{"compound": "HF2⁻ attack on a SiF3-OSiH3 cluster representing SiO2 with Si–O bond rupture in aqueous medium", "system": "2 additional explicit water molecules, 1 M etchant, associative mechanism", "method": "DLPNO-CCSD(T)/CBS//B3LYP-D4 plus ωB97M-V/SMD solvation", "remark": "this method missed its lab check", "G(TS4) − G(separated reactants) for Si-O cleavage at 25 °C [kJ mol⁻¹]": -23.3, "Gibbs free energy of the product complex relative to the separated reactants at 25 °C [kJ mol⁻¹]": -38.5}
{"compound": "the aqueous cleavage of the Si-O bond of Si(NH2)2(OH)-OSiH3 (a cluster model of silicon oxynitride) by HF with HCl", "system": "3 further explicit waters, etchant at 1 mol/L, its parts already together, associative path", "method": "ωB97M-V/SMD//B3LYP-D4", "remark": "this method missed its lab check", "free energy of the fourth transition state (forming the Si–O bond) with respect to the isolated reactants at 25 °C [kJ mol⁻¹]": -92.6, "ΔG of adduct intermediate IM4 with respect to the separate reactants at 25 °C [kJ mol⁻¹]": -108.2, "Gibbs free energy of the fifth intermediate (adduct) relative to the separated reactants at 25 °C [kJ mol⁻¹]": -90.2, "G(Int6, adduct) − G(separated reactants) at 25 °C [kJ mol⁻¹]": -82.6, "relative Gibbs energy of transition state 7 (separated reactants = 0), Si–O bond cleavage, 25 °C [kJ mol⁻¹]": -79.1, "Gibbs free energy of the product complex relative to the separated reactants at 25 °C [kJ mol⁻¹]": -104.8}